Simulation summary

Calculations on Y2C3N6 (#167) with MACE-MPA-0 (machine-learned potential) yield a V/N of 16 Å3/atom.
Calculations on a neutral Fe antisite on the Ni site (next to 4 Fe, 4 Ni and 4 Pt) in intermetallic Fe3Pt2Ni3 (#47) (calculated in a cell of 32 atoms) with DFT (r2SCAN) yield a mean outward NN displacement Δr around the defect of 0.016 Å and a largest host-atom relaxation distance of 0.035 Å.
With DFT (r2SCAN), we obtain for the neutral O self-interstitial in strontium lead titanium oxide SrPb3Ti4O12 (#38) (calculated in a cell of 40 atoms) a largest host-atom relaxation distance of 0.632 Å.
With hybrid DFT (HSE06), we obtain for a (100)-oriented intermetallic Ta8W surface (#139) (d_slab = 14.7 Å) (remark: doubtful: it includes the strain energy of another functional's geometry) a surface energy γ of 2.6 J m-2.
Calculations on a (10-11)-oriented intermetallic Ta12Cr surface (#166) (d_slab = 9.2 Å) with DFT (r2SCAN) yield a DOS near E_F (about ±0.2 eV) of 1.037 states/eV per atom.
Calculations on A15 Mo3Ge with optB88-vdW yield a DOS near E_F (about ±0.4 eV) of 0.505 states/eV per atom.
With TM, we obtain for the hafnium titanium germanide HfTiGe (#129) a DOS near E_F (about ±0.4 eV) of 0.765 states/eV per atom.
With HSE12s, we obtain for the (100) surface of Cs2RbI3 (Immm) (8.0 Å film) (remark: doubtful: it includes the strain energy of another functional's geometry) a surface energy γ of 0.2 J m-2.
With DFT-PBEsol, we obtain for Ir-site In in barium iridium oxide Ba2IrO4 (#139) (1 out of 5) a DOS near E_F (about ±0.4 eV) of 0.406 states/eV per atom.
With DFT-PBEsol, we obtain for a (010)-oriented anticotunnite lithia surface (d_slab = 6.2 Å) an ionization potential (IP) of 3.8 eV.
Calculations on Ti-site Hf in intermetallic TiRh3 (#221) (1 out of 8) with MACE-MPA-0 (machine-learned potential) yield a ΔE_sub of -0.5 eV.
Calculations on the (001) facet of molybdenum aluminum sulfide Mo4AlS8 (#119) (d_slab = 9.7 Å) with hybrid DFT (HSE06) yield a maximum atom-resolved spin moment of 0.256 Bohr magnetons.